Simulation summary

* AlHfON glass (22.3 at.% Al, 19 at.% Hf, 32.8 at.% O and 25.8 at.% N): r²SCAN+rVV10 (remark: a learned potential made the glass) κ_min (Cahill-Pohl, 300 K) 1.1 W/m·K, glass-limit thermal conductivity from Cahill's formula for T ≫ Θ_D 1.3 W/m·K, speed of sound (longitudinal) 5.86 km/s, shear wave speed 3.14 km/s
* niobium barium silicon oxide glass (Ba/(Nb+Ba+Si) = 0.27, Si/(Nb+Ba+Si) = 0.2): r²SCAN+rVV10 (remark: a learned potential made the glass) κ_min (Cahill-Pohl, 300 K) 0.73 W/m·K, glass-limit thermal conductivity from Cahill's formula for T ≫ Θ_D 0.78 W/m·K, speed of sound (longitudinal) 4.28 km/s, shear wave speed 2.23 km/s
* tin gallium tungsten oxide glass (Ga/(Sn+Ga+W) = 0.26, W/(Sn+Ga+W) = 0.12): r²SCAN+rVV10 (remark: a learned potential made the glass) κ_min (Cahill-Pohl, 300 K) 0.93 W/m·K, glass-limit thermal conductivity from Cahill's formula for T ≫ Θ_D 1.0 W/m·K, speed of sound (longitudinal) 4.98 km/s, shear wave speed 2.66 km/s
* aluminum hafnium scandium tantalum oxide glass (Hf/(Al+Hf+Sc+Ta) = 0.32, Sc/(Al+Hf+Sc+Ta) = 0.16, Ta/(Al+Hf+Sc+Ta) = 0.14): r²SCAN+rVV10 (remark: a learned potential made the glass) κ_min (Cahill-Pohl, 300 K) 1.0 W/m·K, glass-limit thermal conductivity from Cahill's formula for T ≫ Θ_D 1.2 W/m·K, speed of sound (longitudinal) 5.24 km/s, shear wave speed 2.78 km/s
* SiB glass (atomic ratio Si:B = 91:9, density 2.336 g/cm³): r²SCAN+rVV10 (remark: a learned potential made the glass) κ_min (Cahill-Pohl, 300 K) 1.1 W/m·K, glass-limit thermal conductivity from Cahill's formula for T ≫ Θ_D 1.3 W/m·K, speed of sound (longitudinal) 7.93 km/s, shear wave speed 4.60 km/s
* Se-S-Ge-Sb glass (24 at.% S, 23 at.% Ge and 6 at.% Sb, balance Se): r²SCAN+rVV10 (remark: a learned potential made the glass; its conductivities tend to be high) κ_min (Cahill-Pohl, 300 K) 0.25 W/m·K, glass-limit thermal conductivity from Cahill's formula for T ≫ Θ_D 0.25 W/m·K, speed of sound (longitudinal) 2.09 km/s, shear wave speed 1.14 km/s
* silicon germanium strontium oxide glass (Ge/(Si+Ge+Sr) = 0.25, Sr/(Si+Ge+Sr) = 0.24): r²SCAN+rVV10 (remark: a learned potential made the glass) κ_min (Cahill-Pohl, 300 K) 0.87 W/m·K, glass-limit thermal conductivity from Cahill's formula for T ≫ Θ_D 0.96 W/m·K, speed of sound (longitudinal) 4.87 km/s, shear wave speed 2.76 km/s
* AlSiYON glass (20.4 at.% Al, 11.8 at.% Si, 7.1 at.% Y, 52.9 at.% O and 7.9 at.% N): r²SCAN+rVV10 (remark: a learned potential made the glass) κ_min (Cahill-Pohl, 300 K) 1.2 W/m·K, glass-limit thermal conductivity from Cahill's formula for T ≫ Θ_D 1.5 W/m·K, speed of sound (longitudinal) 6.55 km/s, shear wave speed 3.64 km/s
* hafnium niobium scandium zirconium oxide glass (Nb/(Hf+Nb+Sc+Zr) = 0.23, Sc/(Hf+Nb+Sc+Zr) = 0.1, Zr/(Hf+Nb+Sc+Zr) = 0.05): r²SCAN+rVV10 (remark: a learned potential made the glass) κ_min (Cahill-Pohl, 300 K) 0.93 W/m·K, glass-limit thermal conductivity from Cahill's formula for T ≫ Θ_D 1.0 W/m·K, speed of sound (longitudinal) 4.89 km/s, shear wave speed 2.58 km/s
* amorphous Si71Y29 oxynitride with 39% N: r²SCAN+rVV10 (remark: a learned potential made the glass) κ_min (Cahill-Pohl, 300 K) 1.2 W/m·K, glass-limit thermal conductivity from Cahill's formula for T ≫ Θ_D 1.4 W/m·K, speed of sound (longitudinal) 6.62 km/s, shear wave speed 3.70 km/s
* Te-Ge-Se glass (32 at.% Ge and 8 at.% Se, balance Te): r²SCAN+rVV10 (remark: a learned potential made the glass; its conductivities tend to be high) κ_min (Cahill-Pohl, 300 K) 0.26 W/m·K, glass-limit thermal conductivity from Cahill's formula for T ≫ Θ_D 0.26 W/m·K, speed of sound (longitudinal) 2.34 km/s, shear wave speed 1.28 km/s
* hafnium scandium oxide glass (Sc/(Hf+Sc) = 0.49): r²SCAN+rVV10 (remark: a learned potential made the glass) κ_min (Cahill-Pohl, 300 K) 1.0 W/m·K, glass-limit thermal conductivity from Cahill's formula for T ≫ Θ_D 1.2 W/m·K, speed of sound (longitudinal) 5.44 km/s, shear wave speed 2.82 km/s
* SiAlON glass (22.6 at.% Si, 16.3 at.% Al, 44 at.% O and 17.1 at.% N): r²SCAN+rVV10 (remark: a learned potential made the glass) κ_min (Cahill-Pohl, 300 K) 1.4 W/m·K, glass-limit thermal conductivity from Cahill's formula for T ≫ Θ_D 1.8 W/m·K, speed of sound (longitudinal) 7.79 km/s, shear wave speed 4.43 km/s
* titanium bismuth oxide glass (Ti0.85Bi0.15O1.925): r²SCAN+rVV10 (remark: a learned potential made the glass) κ_min (Cahill-Pohl, 300 K) 1.1 W/m·K, glass-limit thermal conductivity from Cahill's formula for T ≫ Θ_D 1.2 W/m·K, speed of sound (longitudinal) 5.57 km/s, shear wave speed 2.94 km/s
* Te-Sb glass (37 at.% Sb, balance Te): r²SCAN+rVV10 (remark: a learned potential made the glass; its conductivities tend to be high) κ_min (Cahill-Pohl, 300 K) 0.24 W/m·K, glass-limit thermal conductivity from Cahill's formula for T ≫ Θ_D 0.24 W/m·K, speed of sound (longitudinal) 2.25 km/s, shear wave speed 1.19 km/s
* Se-S-Ge-As glass (19 at.% S, 15 at.% Ge and 11 at.% As, balance Se): r²SCAN+rVV10 (remark: a learned potential made the glass; its conductivities tend to be high) κ_min (Cahill-Pohl, 300 K) 0.25 W/m·K, glass-limit thermal conductivity from Cahill's formula for T ≫ Θ_D 0.26 W/m·K, speed of sound (longitudinal) 2.13 km/s, shear wave speed 1.15 km/s